Computed values

[one-shot HSE06 on r2SCAN+rVV10 orbitals and geometries] a free-standing (211) film of 5 cation layers cut from antipolar orthorhombic (Pbca) ZrO2, indexed on a 10.1 × 5.3 × 5.1 Å cell, at +3% biaxial strain, bare (remark: not checked against measurements): surface formation energy (mean of both faces, relative to the equally strained crystal) = 1.17 J/m2, E − E_bulk(monoclinic P21/c, unstrained) = 481.0 meV per cation, bulk energy change from the unstrained monoclinic (P21/c) phase to the parent crystal at the slab's strain = 127.4 meV per cation
[r2SCAN+rVV10] freestanding HfO2 membrane with (001) faces and 8 cation layers, derived from the polar oIII polymorph (Pca2_1), polarization along c, 1 OH⁻ adsorbed on the positive surface and 1 H⁺ on the negative surface per 26 Å² cell (remark: not checked against measurements): surface formation energy (mean of both faces, relative to the crystal and free H2O at 0 K) = 1.57 J/m2, total energy referenced to the bulk monoclinic (P21/c) crystal and isolated H2O molecules at T = 0 K = 365.6 meV per cation, ΔE_bulk of the parent phase relative to the m-phase (P21/c) = 44.8 meV per cation
[r2SCAN+rVV10] freestanding (110)-oriented tetragonal Hf0.5Zr0.5O2 (P42/nmc) thin film with a thickness of 6 cation layers, indexed using lattice parameters 3.6, 3.6 and 5.2 Å, alternating planes of hafnium and zirconium, uptake of 2 NH3 per 26 Å² cell on each face (remark: not checked against measurements; it may have no barrier to the lower form; only metastable): surface formation energy (mean of both faces, relative to the crystal and free NH3 at 0 K) = 0.95 J/m2, total energy referenced to the bulk monoclinic (P21/c) crystal and isolated NH3 molecules at T = 0 K = 354.7 meV per cation, integral adsorption energy per NH3, starting from the uncovered film (negative for exothermic uptake) = -1.015 eV, E_rel with respect to the lowest minimum located for this film = 148 meV per cation